crystal & case & method & length of the new Al-N bond in the product [Å] & length of the new H-O bond in the product [Å] \\
\hline
α-cristobalite SiO2(101) with 4.9 single silanols per nm² & reaction O-AlEt2* + N2H4 → O-AlEt(NHNH2)* + C2H6 (co-reactant's ligand exchange; following O-H* + AlEt3 → O-AlEt2* + C2H6; the grafted Al is bonded to one O and one OH of the surface), 1.63 nm² cell & r²SCAN+rVV10 & 1.81 & 0.98 \\